Calculated properties

vacuum-separated HfO₂ (001) slab containing 6 cation planes and constructed from the non-centrosymmetric orthorhombic structure (space group Pca2_1), [001] polar axis, 1×2 in-plane cell, 2 × (OH⁻ added to the positive side, H⁺ to the negative side), 1 × Hf→Ba substitution and 1 × O vacancy in each 52 Å² cell, dopants at mid-thickness by one-shot HSE06 on r2SCAN+rVV10 orbitals and geometries (remark: not checked against measurements; the doped film is only metastable; includes a lasting rearrangement of the host) -> solution energy (taking up rock-salt BaO and giving off monoclinic HfO2) 0.458 eV per Ba